Calculated properties

At the LDA level, tetragonal Ba2TaSnO6 (space group P4/mmm) (12 GPa) shows a density of states within about 0.2 eV of the Fermi energy of 0.284 states/eV per atom. According to HSE06, tetragonal ScHfAu4 (space group P4/mmm) has a density of states within about 0.2 eV of the Fermi energy of 0.184 states/eV per atom. According to AM05, gamma-MoC (space group P-6m2) (ε_biax = +1% in the (0001) plane) has a density of states within about 0.2 eV of the Fermi energy of 0.213 states/eV per atom, a mean magnitude of the group velocity on the Fermi surface of 5.765 10⁵ m/s, a strain energy of 4.683 meV/atom and an average in-plane stress (tensile positive) of 7.750 GPa. At the LDA level, hexagonal TiBiS2 (space group P-6m2) (keeping the TiBiSe2 lattice) shows a density of states within about 0.2 eV of the Fermi energy of 0.805 states/eV per atom, a mean magnitude of the group velocity on the Fermi surface of 3.587 10⁵ m/s, a maximum local spin moment of 0.000 μB and a spin polarization near the Fermi level of 1.00 %. At the HSE06 level, tetragonal Hf2ZrNi (space group P4/mmm) shows a density of states within about 0.2 eV of the Fermi energy of 0.719 states/eV per atom and a mean magnitude of the group velocity on the Fermi surface of 3.673 10⁵ m/s. At the r²SCAN level, Heusler Pd2InMg shows a density of states within about 0.2 eV of the Fermi energy of 0.358 states/eV per atom, a mean magnitude of the group velocity on the Fermi surface of 10.14 10⁵ m/s, a free-carrier plasma energy averaged over all directions of 8.007 eV and a product of resistivity and electron mean free path, averaged over directions of 8.321 10⁻¹⁶ Ω m². According to r²SCAN, cubic MnSn (space group P213) has a density of states within about 0.2 eV of the Fermi energy of 0.710 states/eV per atom, a spin polarization near the Fermi level of -42.87 % and a maximum local spin moment of 3.859 μB. At the LDA level, L12 TiPd3 shows a density of states within about 0.2 eV of the Fermi energy of 0.613 states/eV per atom and a mean magnitude of the group velocity on the Fermi surface of 1.986 10⁵ m/s. According to r²SCAN, orthorhombic FeGeO3 (space group Pmma) (keeping the CuGeO3 lattice) has a density of states within about 0.2 eV of the Fermi energy of 0.114 states/eV per atom, a spin polarization near the Fermi level of -89.37 % and a maximum local spin moment of 3.508 μB. According to HSE03, rhombohedral GaGeSb (space group R-3m) has a density of states within about 0.2 eV of the Fermi energy of 0.042 states/eV per atom. According to r2SCAN+D3(BJ), rhombohedral SnTeHBr (space group R3m) has a density of states within about 0.2 eV of the Fermi energy of 0.317 states/eV per atom and a mean magnitude of the group velocity on the Fermi surface of 7.591 10⁵ m/s. At the PBEsol level, hexagonal TiNbSiC (space group P-6m2) shows a density of states within about 0.2 eV of the Fermi energy of 0.517 states/eV per atom, a Hill-averaged shear modulus G_H of 86.27 GPa, a Hill-averaged Young's modulus of 226.1 GPa, a second-order elastic constant C11 of 258.6 GPa, a second-order elastic constant C12 of 159.1 GPa and a second-order elastic constant C13 of 162.0 GPa. At the LDA level, rhombohedral TaW2N3 (space group R32) shows a density of states within about 0.2 eV of the Fermi energy of 0.428 states/eV per atom. According to WC, tetragonal Y2ZnIn (space group P4/mmm) (uniaxially strained by +2.4% along [001], zero transverse strain) has a density of states within about 0.2 eV of the Fermi energy of 0.766 states/eV per atom and a mean magnitude of the group velocity on the Fermi surface of 3.206 10⁵ m/s. According to HISS+SOC, trigonal Nb6CN2 (space group P-31m) has a density of states within about 0.2 eV of the Fermi energy of 0.257 states/eV per atom. At the LDA (VWN) level, B2 NiAl (space group Pm-3m) shows a density of states within about 0.2 eV of the Fermi energy of 0.408 states/eV per atom and a mean magnitude of the group velocity on the Fermi surface of 7.112 10⁵ m/s.